Within r2SCAN+rVV10, an isolated slab with 6 metal-atom layers built from bulk ferroelectric Pca21 ZrO2 in the (001) orientation (polar axis: c, cell area: 27 Å², NH3 uptake: 2 per face per cell, face labels: as-cut polarization) (remark: not checked against measurements; the film left that phase as it relaxed, and what it became depends on the search) is found to have a mean bond distance of NH3 with 1 neighboring cation at the surface with positive polarization charge of 2.38 Å, a Bader charge averaged over NH3 species bonded to 1 cation at the surface with positive bound charge of 0.04 e, an average metal–oxygen bond distance for O bonded to 2 cations at the positively poled surface of 2.04 Å, a mean Bader partial charge on oxygen atoms bridging 2 cations at the face toward which the polarization points of -1.29 e, an average metal–oxygen bond distance for O bonded to 4 cations at the positively poled surface of 2.21 Å and a mean Bader partial charge on oxygen atoms bridging 4 cations at the face toward which the polarization points of -1.37 e. Within r2SCAN+rVV10, an unsupported (100) slab of rutile SnO2 (space group P42/mnm) containing 6 cation layers ((2×1) cell, 2 NH3(ads)/30 Å² on each side) (remark: not checked against measurements) is found to have an average M–NH3 bond length for surface NH3 coordinated to 1 cation of 2.25 Å, a mean Bader charge of surface μ_1-NH3 of 0.10 e, a mean cation–O bond length for 2-coordinate O at the surface of 2.05 Å, a mean Bader charge of 2-coordinate oxygen at the surface of -1.30 e, a mean cation–O bond length for 3-coordinate O at the surface of 2.07 Å and a mean Bader charge of 3-coordinate oxygen at the surface of -1.30 e. Within r2SCAN+rVV10, a free-standing (110) film of 4 cation layers cut from rutile (P42/mnm) TiO2 (2×1 cell, with 2 NH3 taken up on each face per 38 Å² cell) (remark: not checked against measurements) is found to have an average M–NH3 bond length for surface NH3 coordinated to 1 cation of 2.37 Å, a mean Bader charge of surface μ_1-NH3 of 0.06 e, a mean cation–O bond length for 2-coordinate O at the surface of 1.85 Å, a mean Bader charge of 2-coordinate oxygen at the surface of -1.12 e, a mean cation–O bond length for 3-coordinate O at the surface of 1.96 Å and a mean Bader charge of 3-coordinate oxygen at the surface of -1.21 e. a free-standing (001) film of 6 cation layers cut from tetragonal (P42/nmc) Hf0.5Zr0.5O2 (indexed on a 3.6 × 3.6 × 5.2 Å cell, Hf and Zr in alternate planes, with 2 NH3 taken up on each face per 26 Å² cell) was studied in r2SCAN+rVV10 (remark: not checked against measurements; it may have no barrier to the lower form; only metastable), where its average M–NH3 bond length for surface NH3 coordinated to 1 cation equals 2.43 Å, its mean Bader charge of surface μ_1-NH3 equals 0.02 e, its mean cation–O bond length for 2-coordinate O at the surface equals 2.06 Å, its mean Bader charge of 2-coordinate oxygen at the surface equals -1.30 e, its mean cation–O bond length for 4-coordinate O at the surface equals 2.23 Å and its mean Bader charge of 4-coordinate oxygen at the surface equals -1.33 e.